First-principles data

formula, space group, system, theory, result
MnFe, P4/mmm, -, LDA, B_0 341 GPa
La2Ag3Si, Pmm2, -, N12, heat of formation -0.4 eV per atom
YNiSiN, P4/nmm, -, r2SCAN, cell volume per atom 14 A^3/atom
Mg2IrPtCu4, I4/mmm, -, PBEsol, mean density of states in a window of roughly ±0.2 eV centred on E_F 0.333 states/eV per atom; G_VRH 69.11 GPa; Young's modulus (Voigt–Reuss–Hill average) 180.7 GPa; elastic stiffness coefficient c11 252.0 GPa; elastic stiffness coefficient c12 80.84 GPa; elastic stiffness coefficient c13 132.5 GPa
ordered PbSe0.5Te0.5, Pmm2, -, SCAN, cell volume per atom 32 A^3/atom
Pb3MgS2Se2, R-3m, -, r2SCAN, average electron effective mass 0.27 m_0
V2AlC MAX phase, P63/mmc, -1% biaxial strain in the (10-10) plane, r²SCAN+D3(BJ)-ATM, mean density of states in a window of roughly ±0.2 eV centred on E_F 0.524 states/eV per atom; strain energy 2.987 meV per atom; avg. in-plane stress (+ = tension) -4.245 GPa
ordered Hf0.5Ti0.5Ni3, Cmmm, -, r2SCAN, cell volume per atom 12 A^3/atom